Simulation summary

crystal & symmetry & method & result & measured \\
\hline
Al2Mg2S5 & P-3m1 & r²SCAN+rVV10 & density 2.45 g cm⁻³; energy relative to competing phases 29 meV atom⁻¹; E_coh 4.39 eV per atom & - \\
AuBi4Te5S3 & R3m & DFT (r2SCAN) & density 7.33 g cm⁻³; energy relative to competing phases 67 meV atom⁻¹; E_coh 2.75 eV per atom; total DOS at the Fermi energy 0.23 per eV per atom & - \\
Ga2Fe & Fddd & DFT-PBE & density 7.94 g cm⁻³; energy relative to competing phases 120 meV atom⁻¹; E_coh 3.48 eV per atom & - \\
MnCoS2 & Pna21 & r²SCAN+rVV10 & density 3.83 g cm⁻³; energy relative to competing phases 19 meV atom⁻¹; E_coh 4.43 eV per atom & - \\
TaPaN3 & Pnma & DFT (r2SCAN) & density 12.06 g cm⁻³; energy relative to competing phases 18 meV atom⁻¹; E_coh 7.36 eV per atom; total DOS at the Fermi energy 0.49 per eV per atom & - \\
Re2CaB6 & Immm & DFT-PBE & density 8.69 g cm⁻³; energy relative to competing phases 73 meV atom⁻¹; E_coh 6.45 eV per atom; total DOS at the Fermi energy 0.22 per eV per atom & - \\
KAs2Te & C2/c & r²SCAN+rVV10 & density 4.17 g cm⁻³; energy relative to competing phases -5 meV atom⁻¹; E_coh 2.90 eV per atom & - \\
P4S14 & P-1 & DFT (r2SCAN) & density 1.69 g cm⁻³; energy relative to competing phases 44 meV atom⁻¹; E_coh 3.18 eV per atom & - \\
CsCu3O2 & P63/mmc & DFT (r2SCAN) & density 4.59 g cm⁻³; energy relative to competing phases 10 meV atom⁻¹; E_coh 3.82 eV per atom & - \\
Cu2Mn2OSe2 & I4/mmm & DFT (r2SCAN) & density 6.14 g cm⁻³; E_coh 3.95 eV per atom & - \\
1T-rhodium ditelluride & P-3m1 & r²SCAN+rVV10 & density 8.26 g cm⁻³; energy relative to competing phases 37 meV atom⁻¹; E_coh 4.05 eV per atom; total DOS at the Fermi energy 0.53 per eV per atom & density 8.26 g/cm³ (X-ray density) \\
CrBaS2 & P4/nmm & DFT (r2SCAN) & density 4.32 g cm⁻³; energy relative to competing phases 13 meV atom⁻¹; E_coh 4.52 eV per atom; total DOS at the Fermi energy 0.09 per eV per atom & - \\
Sr3Pd2 & P-3m1 & DFT (r2SCAN) & density 5.11 g cm⁻³; energy relative to competing phases 68 meV atom⁻¹; E_coh 3.19 eV per atom; total DOS at the Fermi energy 0.40 per eV per atom & - \\
Al4OsLaSi2 & P4/mmm & DFT-PBE & density 5.51 g cm⁻³; energy relative to competing phases -1 meV atom⁻¹; E_coh 4.92 eV per atom; total DOS at the Fermi energy 0.37 per eV per atom & - \\
K2PdC2 & Fddd & r²SCAN+rVV10 & density 2.95 g cm⁻³; energy relative to competing phases 41 meV atom⁻¹; E_coh 4.34 eV per atom & - \\
PdCl2 & P42/mnm & r²SCAN+rVV10 & density 4.00 g cm⁻³; E_coh 3.01 eV per atom & PdCl2 (phase not stated): density 4 g/cm³ (291 K), cohesive energy 2.83 eV per atom (heats of formation) \\
Ni3ZrH4 & Pmn21 & DFT (r2SCAN) & density 7.03 g cm⁻³; energy relative to competing phases 44 meV atom⁻¹; E_coh 3.89 eV per atom; total DOS at the Fermi energy 0.19 per eV per atom & - \\
NbZrSb & I4/mmm & DFT (r2SCAN) & density 7.99 g cm⁻³; energy relative to competing phases -28 meV atom⁻¹; E_coh 5.52 eV per atom; total DOS at the Fermi energy 0.58 per eV per atom & - \\
WVB & Pnma & DFT (r2SCAN) & density 12.13 g cm⁻³; energy relative to competing phases 82 meV atom⁻¹; E_coh 6.81 eV per atom; total DOS at the Fermi energy 0.30 per eV per atom & - \\
barium disilicate (BaSi2O5) & Cmc21 & DFT-PBE & density 3.11 g cm⁻³; energy relative to competing phases 62 meV atom⁻¹; E_coh 6.19 eV per atom & BaSi2O5 (sanbornite (β, orthorhombic), Pnma): density 3.7 g/cm³ \\
stannite ZnCu2SiTe4 & I-42m & DFT (r2SCAN) & density 5.71 g cm⁻³; energy relative to competing phases 9 meV atom⁻¹; E_coh 3.11 eV per atom & density 5.77 g/cm³ (stannite, 300 K, X-ray) \\
Cr3Cu2SbSe8 & R-3m & DFT (r2SCAN) & density 5.83 g cm⁻³; energy relative to competing phases -4 meV atom⁻¹; E_coh 3.53 eV per atom; total DOS at the Fermi energy 0.27 per eV per atom & - \\
NaNH7B & Cc & DFT (r2SCAN) & density 0.90 g cm⁻³; energy relative to competing phases 13 meV atom⁻¹; E_coh 3.19 eV per atom & - \\
LiB2H6 & P2 & DFT-PBE & density 0.67 g cm⁻³; energy relative to competing phases 67 meV atom⁻¹; E_coh 3.29 eV per atom & - \\